First-principles data

NaRb2P [P6_3/mmc] was studied in r2SCAN meta-GGA, where its calculated energy band gap equals 0.6 eV. B2PAs [I-42d] (+1.6% axial strain in the [001] direction) was studied in TASK, where its effective mass of electrons equals 0.28 m₀. AlBrI2 [P-1] (at 4 GPa) was studied in r2SCAN+D3(BJ), where its mean atomic volume equals 31 Å³ per atom. Cd3PbSe4 [Pm-3m] (on the lattice of Cd3PbS4) was studied in DFT (PBEsol), where its mean density of states in a window of roughly ±0.2 eV centred on EF equals 0.138 states/eV per atom, its isotropic shear modulus μ (Hill approximation) equals 36.24 GPa, its polycrystalline Young's modulus (Hill) equals 97.94 GPa, its C11 equals 211.4 GPa, its C12 equals 58.71 GPa and its C44 equals 20.87 GPa. When MgTiO3 (geikielite (hexagonal), R-3) is measured, the refractive index is 2.19 (mean index). Within M08-SO, MgTiO3 [R-3c] is found to have a photon energy at which the absorption coefficient reaches 10 μm⁻¹ of 7.452 eV, a power reflection coefficient at 589 nm of 10.27 %, a 589 nm refractive index of 1.943, a k at 589 nm of 0.000, a 193 nm refractive index of 2.327 and a k at 193 nm of 0.000. Within r2SCAN meta-GGA, FeRh4ZnPb2 [P4/mmm] is found to have a mean density of states in a window of roughly ±0.2 eV centred on EF of 0.467 states/eV per atom, a spin polarization near EF of -48.17 %, a max. atomic spin moment ms of 3.417 μ_B and a M_orb for the most magnetic atomic species of 0.073 μ_B. Within HSE06+BSE, PbH3Br [Cmc21] (at 2.5 GPa) is found to have a n(589 nm) with excitonic effects of 2.373. Al5Co4Zr [P4/mmm] was studied in r2SCAN meta-GGA, where its ρ equals 6.034 g cm⁻³, its average nearest-neighbor distance ⟨dNN⟩ equals 2.495 Å, its lattice parameter a equals 2.849 Å, its c-axis length equals 15.66 Å and its Zr-site bond length averaged over the 12 nearest neighbours equals 2.937 Å. CrBaF6 [Fm-3m] (120° spin spiral) was studied in HSE06 hybrid DFT (remark: doubtful: it includes the strain energy of another functional's geometry), where its magnetic energy difference ΔE vs. the FM-start calculation equals -815.5 meV per Cr atom. Within DFT (PBEsol), W2V [P2_1/m] is found to have a mean atomic volume of 15 Å³ per atom. Within PET-OMAD-S (machine-learned potential), AlScGa4Y2N8 [Amm2] (-1% axial strain in the [001] direction) is found to have a mean atomic volume of 13 Å³ per atom. Within r2SCAN meta-GGA, KMnF2Cl2 [P4/mmm] is found to have a magnetization M of 0.7 μB per atom.